Q: What does TASK give for interstitial H near the interface of amorphous Al2O3 on ZnO(11-20) (5.5 Å into the ZnO from interface 1, bonded to 1 O at charge +1, bonded to 3 Zn at charge -1) (remark: one site in one model; shallow levels aren't counted)?
A: The q(EF = E_VBM), ZnO is 1 e and the stable charge state for the Fermi level at the ZnO conduction band minimum is -1 e.

Q: What does r2SCAN give for wurtzite ZnO with Zr on 4.17% of the cation sites and compensating vacancies on 4.17% of the cation sites (stress-free, one quasi-random Zn44Zr2O48 cell) (remark: not checked against measurements)?
A: The thickness coupling coefficient kt² is 6.6 %.

Q: What does r2SCAN with HSE06 band edges give for a substitutional Cu impurity at the La site in A-La2O3 (remark: the carriers may be the host's own; a charge may not be stable; a further charge may be stable; this method missed its lab check)?
A: The highest stable charge state is 4 e.

Q: What does PBEsol on HSE06 geometries give for a substitutional S impurity at the O site in ordered Hf0.5Zr0.5O2 [No. 7] (polar orthorhombic phase, Hf and Zr in alternate (001) planes, charge -1, spin 1/2, on the O site with 1 Hf and 2 Zr at a mean 2.11 Å, about C1 symmetry, nucleus: Zr with 6 O at 2.10 to 2.38 Å and 1 S at 2.37 Å, with the most spin)?
A: The net spin within the atom's Voronoi cell is 0.302 electrons.

Q: What does rev-vdW-DF2 give for the reaction Mo(CH2CHCH2)Cp(CO)2* → Mo(CH2CHCH2)(CO)2* + (Cp)* on Mo(321) precovered with 6.6 CO per nm² (supercell area of 1.67 nm²) (remark: this method missed its lab check on clean surfaces' barriers; the barrier may be far too high, as the path may not begin at the reactant's lowest pose; the path may rise further; any barrier to entering the layer is left out; only an estimate, as no saddle converged)?
A: The TS energy vs. gas-phase reactant is -0.67 eV.

Task: estimate the HSE06-D3(BJ)//r2SCAN+rVV10 result for the reaction N-H* + SiH3(NEt2) → N-SiH3* + HNEt2 (first ligand exchange) on β-Si3N4(0001) with 6.0 NH2 and 6.0 NH per nm² (1.50 nm² cell).
Answer: calculated thin-slab band gap with surface states for the starting surface 4.14 eV, energy of the slab's highest occupied state with respect to vacuum prior to reaction -4.87 eV, position of the initial slab's lowest empty electronic state relative to E_vac -0.73 eV, calculated band gap of the thin slab at the transition state (surface states included) 4.19 eV, calculated post-reaction bandgap of the thin slab with surface states included and any volatile product desorbed 4.34 eV and post-reaction HOMO level of the slab relative to E_vac (any gaseous by-product removed) -5.15 eV

Q: What does LAK on r2SCAN geometries give for an In atom (bonded to 6 O; to 7 O without the defect; 2.42 Å from the defect) at interstitial H (charge -1; as a hydroxyl; nearest metals Ga at 2.2 Å, Zn at 2.3 Å, In at 2.4 Å, In at 3.0 Å and In at 3.0 Å) in amorphous InGaZnO_x (In/Ga/Zn molar ratio 2/1/1) (remark: such values missed their lab check, which had only other elements; a learned potential made the glass; it may ionize in a larger cell; metals trap two of the electrons, and in HSE06 such forms are almost never as stable as charge +1; the sign means little, as η is near 1)?
A: The ¹¹⁵In NQCC (C_Q) is -158 MHz.

Task: estimate the rev-vdW-DF2 result for the elementary step SiF2N(CH3)2* → SiFN(CH3)2* + F* at the Si/Ti-terminated (0001) surface of Ti5Si3 (remark: not checked against measurements; the program warned about an electronic state).
Answer: energy change of the surface reaction, each species adsorbed on its own -0.95 eV

Task: estimate the rev-vdW-DF2 result for *OCHCH2CO → *OCCH2CO + *H over Ir(100) (remark: this method missed its lab check).
Answer: activation energy (Ea) relative to the adsorbed reactant state 0.33 eV

Q: What does rev-vdW-DF2 give for atomic H adsorbed on Si-terminated tetragonal WSi2(112) precovered with 9.6 Cl per nm² (1.24 nm² cell) (remark: the surface itself rearranges; the layer rearranges into a lower form than its reference; the search may have missed a lower arrangement of the layer; may include a further rebuilding of the surface)?
A: The shortest H–Si bond length between adsorbate and surface is 1.56 angstrom.

Task: estimate the r2SCAN on r2SCAN+rVV10 geometries result for the reaction Al-O + H2 → Al-H + H-O of one molecule with one Al-O bond in a-Zr2Al2O7 (for cleavage of one typical Al–O bond of length 1.73 Å, Al center bound to 4 O, departing O bound to 2 Al and 1 Zr, angles at O of 117° and 130° to the bond) (remark: the same calculation in r2SCAN+rVV10 missed its lab check on reaction energies; a learned potential made the glass; the search is unsure in glasses with a metal; the attacked bond doesn't fully break).
Answer: ΔE_rxn (vs. free molecule + empty glass, negative = favourable) 1.32 eV

Task: estimate the LAK on r2SCAN geometries result for an H atom (of a hydroxyl; nearest O at 0.980 and 1.83 Å; its O has Zn at 2.00 Å (which has 4 O), In at 2.26 Å (5 O), In at 2.34 Å (6 O)) at interstitial H (charge -1; as a hydroxyl; nearest metals In at 2.4 Å, Zn at 2.4 Å, In at 2.5 Å, Ga at 2.6 Å and In at 3.1 Å) in amorphous InGaZnO_x (In/Ga/Zn molar ratio 3/2/1) (remark: such values missed their lab check, which had only other elements; a learned potential made the glass; metals trap two of the electrons, and in HSE06 such forms are almost never as stable as charge +1).
Answer: NQCC C_Q for ²H 0.247 MHz and quadrupolar asymmetry parameter ηQ 0.04

Task: estimate the rev-vdW-DF2 result for H2 adsorbed on Si-terminated NiSi2(111) precovered with 13.0 Ni per nm² (supercell area of 1.15 nm²) (remark: this method missed its lab check on clean surfaces).
Answer: adsorption energy, with more negative values meaning stronger binding -0.51 eV

Task: estimate the HSEsol result for Si on Hf's site next to Si on Hf's site in HfSiO4 [I41/amd] (in its lowest form at each charge) (remark: not checked against measurements).
Answer: lowest diagonal component of the elastic dipole tensor in its principal axes, for charge state -2 and a Fermi level at the valence band edge (positive if it swells the crystal) 13.7 eV, middle eigenvalue of the elastic dipole tensor, charge state -2, EF at the valence band maximum (positive for lattice expansion) 15.1 eV and largest principal value of the elastic dipole tensor in charge state -2 with the Fermi level at the VBM (positive for lattice expansion) 24.4 eV

Task: estimate the r2SCAN on r2SCAN+rVV10 geometries result for an O atom (bonded to C, and to Al of the surface; O-C 1.21 Å, O-surface Al 1.87 Å; one of 2 alike) of intact adsorbed W(CO)6 on bare AlN(10-10) (coverage 1.08 per nm²) (remark: at best metastable, as a reacted form is lower; a bond of the surface opens).
Answer: Bader effective charge of oxygen in the ground state -1.35 e, QTAIM charge of O in the presence of the core hole, including the hole's charge -0.82 e, Bader electrons gained by the adsorbate upon core-hole creation (overestimates the charge transfer) 0.22 and spread of the O 1s initial-state shifts across like atoms (highest minus lowest) 0.10 eV

Task: estimate the r2SCAN+rVV10 result for the band of the bend of CH bonded to two C and Cu (mixed with the bend of CH bonded to two C; the 3rd highest in wavenumber of 8 such; 2 modes per cell) at the reacting site after the step RuCp2 → Ru(C5H5)* + C5H5* on clean Cu(111) (0.9 nm² surface cell) (remark: not checked against measurements; the product may have lower forms).
Answer: IR intensity per cell from the dynamic dipole normal to the surface 0.0 km/mol

Task: estimate the PBE0-D3(BJ)/SMD//B3LYP-D4 result for H3PO4-facilitated water attack on cluster-modeled SiGe (Si(GeH3)2(OH)-GeH3) with Si-Ge bond rupture in an aqueous medium (3 additional explicit H₂O, etchant at 1 mol L⁻¹, alternative pathway (associative) rather than the lowest found) (remark: this method missed its lab check; ωB97M-V's barriers for Ge and SiGe are far above those from measured etch rates).
Answer: overall free-energy barrier ΔG‡ (25 °C, largest climb from the reactants or any earlier minimum) 101.3 kJ/mol

Q: What does ωB97M-V/SMD//B3LYP-D4 give for the aqueous cleavage of the Si-O bond of Si(CF3)(OH)2-OSiH3 (a cluster model of a low-k film or a silane's monolayer) by water (3 further explicit waters, in pure water, associative path) (remark: this method missed its lab check)?
A: The product-complex free energy at 25 °C, referenced to the free reactants is 19.0 kJ/mol.

Task: estimate the r2SCAN+rVV10 result for HfO2:(La,Ta) in the polar Pca2₁ phase, on 6.25% and 6.25% of cation sites respectively ((001) film, εxx = εyy = 0%, single SQS cell (Hf28La2Ta2O64), lowest unconstrained switching pathway found, 32 f.u. switched) (remark: not checked against measurements).
Answer: ferroelectric switching energy barrier 39.6 meV per formula unit

Task: estimate the r2SCAN result for an O atom (bonded to 1 In and 3 Ga; 3.00 Å from the defect) at an O vacancy holding one H (charge -1; as H on metal; the missing O was bonded to 1 In, 1 Ga and 2 Zn; nearest metals Zn at 1.8 Å, Zn at 1.9 Å, Ga at 2.1 Å, In at 2.4 Å and In at 3.4 Å) in amorphous InGaZnO_x (In/Ga/Zn molar ratio 2/3/1) (remark: such values missed their lab check; a learned potential made the glass; metals trap two of the electrons, and in HSE06 such forms are almost never as stable as charge +1).
Answer: ¹⁷O quadrupolar coupling constant C_Q 2.95 MHz and quadrupolar asymmetry parameter ηQ 0.55

Task: estimate the r2SCAN ΔSCF result for a Zn atom (neighbours O at 1.93, 1.95, 2.08, 2.20 and 2.39 Å; nearest metal Zn at 2.95 Å; 2.58 Å from the defect) at interstitial H (charge +1; as a hydroxyl; nearest metals Zn at 2.6 Å, Ga at 2.8 Å, In at 2.8 Å, In at 2.8 Å and Ga at 2.9 Å) in amorphous InGaZnO_x (In/Ga/Zn molar ratio 2/1/3) (remark: not checked against measurements; a learned potential made the glass; includes a lasting rearrangement of the glass; without the cell's charged background, about 0.2 eV higher per unit of positive charge).
Answer: Zn 2p binding energy relative to the average for zinc in the defect-free film 0.00 eV

Task: estimate the RPBE ΔSCF on r2SCAN+rVV10 geometries result for a C atom (bonded to H, 2 C and Mo, and to Co of the surface) of intact adsorbed Mo(C6H6)2 on clean Co(0001) (adsorbed at a surface density of 1.19 × 10¹⁴ per cm²) (remark: not checked against measurements; partly dissociated, with a bond stretched by over 18%).
Answer: core-level C 1s binding-energy shift (relative to C bonded to H, 2 C and Mo in gaseous Mo(C6H6)2, after adding the adsorbate-free surface's work function) -0.91 eV

Q: What does PBEsol ΔSCF on r2SCAN+rVV10 geometries give for a surface O atom (bonded to Ti, and to Zr of the adsorbate; 0.3 Å above the adsorbate-free surface's top heavy atom) beside the adsorbed product of the step O-H* + Zr(NMe2)4 → O-Zr(NMe2)3* + HNMe2 on hydroxylated anatase TiO2 (001) facet with 4.7 singly coordinated OH groups per nm² (adsorbed at a surface density of 0.78 × 10¹⁴ per cm²) (remark: its lab check passed, but had no case like this; the real surface's full reconstruction is left out; the product may have lower forms)?
A: The O 1s binding energy (referenced to the vacuum level of the adsorbate-free surface, calibrated to one measured line) is 535.35 eV and the binding energy offset of the oxygen 1s photoemission peak from the substrate's own peak is -0.34 eV.

Task: estimate the RPBE//r2SCAN+rVV10 result for the ligand transfer F* + SnCl4 → Cl* + SnFCl3, which hands Cl to a top Zr atom (originally bonded to 5 F and 3 O) on fluorinated monoclinic ZrO2(-111) surface at a F coverage of 18.0 nm⁻² (1.33 nm² supercell) (remark: r2SCAN+rVV10 missed its lab check on barriers; a higher saddle may lie on the way; a more strongly bound state lies off this path; the ligand ends on another atom; the saddle may be that of another motion; the starting site has a lower form; the surface is metastable, as it has a lower form).
Answer: effective activation energy Ea,eff (largest uphill climb from any state to a later one, desorption included) 1.93 eV